DFT results

r2SCAN predicts that low-density a-InGaZnO$_{4}$ (4.75 g/cm³) with interstitial H (q = -1, d(H–Zn) = 1.62 Å, 1.68 Å, d$_{min}$(H···O) = 2.81 Å) (remark: a learned potential made the glass; this method's wavenumbers just missed their lab check) has a highest harmonic wavenumber of H of 1601 cm-1 and a Bader charge of H of -0.39 e.